C3GeSi7Sn (space group Cm)
functional: MS2
calculated band gap Eg: 0.00 eV

ordered AgAlS1.5Te0.5 (space group C2)
functional: HSE06
V/N: 23.5 Å3/atom

Pd4Ag (space group R-3m)
functional: r2SCAN
electronic density of states near the Fermi level (within about 0.4 eV): 1.361 states/eV per atom

ordered In0.875Ga0.125Sb (space group Pmm2), neutral Ga-on-Sb antisite (site 2 of 6), 32-atom cell, from the pure elements
functional: PBEsol
remark: doubtful
energy of formation: 1.09 eV

RuIr4 (space group I4/m), (110) surface, 12.8 Å film
functional: optB88-vdW
electronic density of states near the Fermi level (within about 0.2 eV): 1.103 states/eV per atom

HRhS2 (space group Pmn2_1), two-dimensional crystal, 2 layers
functional: GW (G0W0@r²SCAN)
calculated band gap Eg: 1.38 eV

ordered Sr0.5Ca1.5GeO4 (space group Amm2)
functional: HSE06
V/N: 12.0 Å3/atom

BeCN2 (110) surface (space group I-42d), 5.4 Å film
functional: HSE06
calculated direct band gap: 6.188 eV

MnPt2Ta (100) surface (space group I4/mmm), 7.7 Å film
functional: r2SCAN
remark: doubtful: it includes the strain energy of another functional's geometry
surface energy γ: 2.30 J m⁻²

ordered Cd0.2Zn0.8Te (010) surface (space group Cm), 8.7 Å film
functional: PBEsol
calculated direct band gap: 1.745 eV

HfSe3, Se-site S (3-fold site) in a sheet, 1 in 48
functional: HISS
ionization energy: 6.13 eV

GeSi5TaTi2 (space group P1)
functional: HSE06
calculated band gap Eg: 0.00 eV

Ge2NbRu3 (101) surface (space group P4/mmm), 11.4 Å film
functional: PBEsol
electronic density of states near the Fermi level (within about 0.2 eV): 0.622 states/eV per atom

Cu2CdSiS2Se2 (space group C2), Tl substituting for Cd, 1 in 4
functional: PBEsol
substitution energy E_sub: 1.13 eV

GeSi2Ta3V3 (space group P-6)
functional: MS2
net magnetic moment μ: 0.41 μB per atom

Ga8Mg2Pd (space group P4/mmm)
functional: HSEsol
electronic density of states near the Fermi level (within about 0.4 eV): 0.307 states/eV per atom

Ca2Pd6Sn (space group P-3m1)
functional: PET-MAD-S 1.6 (machine-learned potential)
bulk modulus: 102 GPa

α-CdO4U, Cd-site Ga, 1 in 4
functional: mBEEF
net spin magnetization integrated over the cell: 1.001 μB
largest local magnetic moment (spin contribution): 0.307 μB

ordered PbSe0.4Te0.6 (11-20) surface (space group R-3m), 4.5 Å film
functional: r2SCAN
E_vac − E_CBM: 3.34 eV

Ag7Pd2 (space group P-62m), Ag-site In (13-fold site), 1 in 21
functional: r2SCAN
electronic density of states near the Fermi level (within about 0.4 eV): 0.305 states/eV per atom

ordered GeS0.375Se0.375Te0.25 (space group Cm), two-dimensional crystal, 1 layer
functional: MS1
remark: doubtful
ionization energy: 4.69 eV

ordered Zr0.5Ti0.5PtSi (space group Pmc2_1)
functional: MACE-MPA-0 (machine-learned potential)
lowest zone-centre optic mode frequency (negative when imaginary): 81.61 1/cm

Cl4La3NdTe4 (space group I4mm)
functional: PET-OMat-S (machine-learned potential)
formation enthalpy: -2.03 eV/atom

Fe2Pd8Sb (110) surface (space group C2/m), 7.6 Å film
functional: PBEsol
electronic density of states near the Fermi level (within about 0.2 eV): 0.748 states/eV per atom
near-EF spin polarization: -46.39 %
largest local magnetic moment (spin contribution): 3.229 μB

HfSbY, (100)-cut slab, about 8 Å thick (on the ordered crystal's own axes)
functional: PBEsol+U+SOC
electronic density of states near the Fermi level (within about 0.2 eV): 1.200 states/eV per atom

O8SiTi3 (space group P3m1)
functional: BEEF-vdW
conduction-band effective mass: 1.34 mₑ

ordered TiFeRhGa0.5Al0.5 (space group P-4m2), neutral Ti-on-Fe antisite, 32-atom cell
functional: r2SCAN
remark: doubtful
avg. 1NN radial relaxation around the defect (+ outward, − inward): 0.072 Å
maximum host-atom displacement: 0.085 Å

ordered Hf0.5Ti0.5PtSe4 (space group C2), two-dimensional crystal, 1 layer
functional: PET-OMAD-S+D3(BJ) (machine-learned potential)
formation enthalpy: -0.57 eV/atom

F3Nb2O2 (001) surface (space group C2/c), 5.4 Å film
functional: SevenNet-0 (machine-learned potential)
surface energy γ: 0.89 J m⁻²

TiW (space group Pmmn)
functional: optB88-vdW
electronic density of states near the Fermi level (within about 0.4 eV): 1.234 states/eV per atom

In4AlP2Sb3 (space group P1), neutral H interstitial, 30-atom cell
functional: rev-vdW-DF2
calculated ε(lowest unoccupied) − ε(highest occupied): 0.000 eV

α-Cr (311) surface, 11.5 Å film
functional: HSE06
remark: doubtful: it includes the strain energy of another functional's geometry
surface energy γ: 4.07 J m⁻²
experimental value: Cr (bcc, Im-3m): mean surface energy = 2.2 J/m²